Computed values

DFT-r2SCAN run on symmetric Σ7 (321)[1̄11] tilt grain boundary in NiAl (CsCl structure) decorated with W on Al sites, solute coverage of 3.26 nm⁻² finished: nearest-neighbour W–Ni spacing (minimum) = 2.46 Å, nearest-neighbour W–Al spacing (minimum) = 2.71 Å, Bader charge of the W solute = 0.32 e, normal expansion relative to the clean grain boundary = 0.03 Å